First-principles data

formula; symmetry; system; theory; remark; transverse ordinary magnetoresistance Δρ/ρ_0 (three-axis mean, B × mean free path = 100 T·nm) [%]; transverse ordinary magnetoresistance Δρ/ρ_0 (three-axis mean, B × mean free path = 1000 T·nm) [%]; longitudinal orbital MR (three-axis average, field × mean free path = 100 T nm) [%]; longitudinal orbital MR (three-axis average, field × mean free path = 1000 T nm) [%]
ZrAl3-type Pd3In; I4/mmm; geometry optimized at the r²SCAN level; r2SCAN with spin–orbit coupling + Boltzmann transport with a constant mean free path; not checked against measurements; 2.7; 73; 1.7; 48